HSE06 gives intermetallic Au5Al(10-10) [P-62m, No. 189] (17.2-Å-thick slab) (remark: doubtful: it includes the strain energy of another functional's geometry) a surface energy γ of 1.0 J m⁻².
HSE06 gives Ga substituting for Cd in chalcopyrite CdSnP2 [I-42d] (1 in 8) a theoretical largest eigenvalue gap in the neighborhood of the Fermi level of 0.932 eV and a theoretical E_gap (HOMO-LUMO) of 0.000 eV. Experimentally, undoped CdSnP2 (chalcopyrite, I-42d) has a band gap of 1.16 eV.
mBEEF predicts that a Hg_Au center (next to 1 Au, 1 In and 6 Sn) in intermetallic Au2InSn3 [P-6m2, No. 187] (1 in every 12 substituted) (remark: doubtful: it includes the strain energy of another functional's geometry) has a substitution energy E_sub of 0.8 eV.
r2SCAN+rVV10+SOC gives a Cd_Ti center in δ′-dititanium nitride (1 in every 20 substituted) an electronic density of states near the Fermi level (within about 0.4 eV) of 0.504 states/eV per atom.
HSE06 gives the (11-20) surface of MgIr2Zn6 [R-3m] (7.3 Å film) (remark: doubtful) an electronic density of states near the Fermi level (within about 0.2 eV) of 0.261 states/eV per atom.
PBEsol+DMFT predicts that vanadium phosphide (V3P) [Pm-3n, No. 223] has a largest screened d-shell local moment in the paramagnetic phase of 0.136 Bohr magnetons and a maximum short-time (τ = 0) d-shell moment of 1.834 Bohr magnetons.
PET-MAD-S 1.6 (machine-learned potential) gives Cs2SrSn2Se4 [C2/m] (remark: without LO-TO splitting) a highest optical phonon frequency at Γ of 195 cm⁻¹.
r2SCAN-L gives a C_B center in InCaB2O6 [R-3, No. 148] (1 in every 8 substituted) (remark: doubtful: it includes the strain energy of another functional's geometry) a substitution energy E_sub of 0.9 eV.
PBEsol gives a Ti_V center (site 2 of 2) in hafnium vanadium molybdenum oxide (HfV2MoO10) [Pmn21, No. 31] (1 in every 4 substituted) (remark: doubtful) a total spin moment per cell of 0.315 Bohr magnetons and a largest atomic spin magnetic moment of 0.055 Bohr magnetons.
v2-sregTM gives the (100) surface plane of aluminum tin sulfide (AlSnS2) [I4/mcm, No. 140] (15.6-Å-thick slab) an electronic density of states near the Fermi level (within about 0.2 eV) of 0.155 states/eV per atom.
r2SCAN gives tantalum vanadium rhenium silicide (Ta4VRe6Si) [Amm2, No. 38] an electronic density of states near the Fermi level (within about 0.4 eV) of 0.402 states/eV per atom and a mixing enthalpy with respect to Cmmm V5Re6Si and Cmmm Ta5Re6Si of 27.57 meV per atom.
r2SCAN predicts that cubic titanium trialuminide has a unit-cell edge length a of 3.956 angstrom. Experiment gives it a = 4.001 Å (metastable L1_2, AuCu3 type, made by mechanical alloying).